First-principles data

Q: What does r2SCAN shifted to the HSE06 gap give for trigonal Cs2NpF6 (space group P-3m1)?
A: The direct absorption edge (α = 1 μm⁻¹) is 7.55 eV, the computed absorption onset relative to the band gap is 3.38 eV, the direct absorption edge (α = 10 μm⁻¹) is 7.96 eV, the coefficient of direct absorption for 589 nm light is 0.00 per μm and the ideal solar cell efficiency for a 0.5 μm thick absorber with direct absorption only is 0.0 %.

Task: estimate the r²SCAN result for tetragonal Sr2Ag4In3Sn (space group P-4m2).
Answer: dip position in the reflection spectrum 420 nm and dip reflectance 41 %